First-principles data

Compound	Space group	Case	Functional	Result
HfSiAs	P4/nmm	-	r2SCAN meta-GGA	mass per unit volume 8.82 g/cm³; cohesive energy 5.38 eV/atom; density of states at the Fermi energy 0.302 per eV per atom
GaTeI	P21/c	Sb_{Te} defect	the study of a defect (r2SCAN+rVV10, against HSE06's band edges, with one trapped carrier's self-interaction removed)	defect formation energy at mid-gap under the most favorable growth conditions 0.55 eV